[rev-vdW-DF2] Zr2ONCl2 (#160): density = 4.50 g/cm³, states at Fermi level = 0.38 per eV per atom